Computed values

Task: estimate the r2SCAN result for orthorhombic Zr2TiCo6Sn3 (Immm).
Answer: mean distance from Ti to its 8 nearest neighbours 2.630 Å